Compound & System & Method & Remark & Shortest H-Zn bond length between adsorbate and surface [Å] & Largest Δd(Ge-H) on adsorption [Å] \\
\hline
GeH₄ adsorbed on the fluorinated wurtzite ZnO(101̄0) surface with a surface F density of 11.9 nm⁻² & not dissociated, surface concentration 0.75E14 cm-2 & r²SCAN+rVV10 & the surface is metastable, as it has a lower form & 2.04 & 0.035 \\